First-principles data

PBEsol predicts that Li₂TaNbO₆ (R3) has a K_0 of 126 GPa.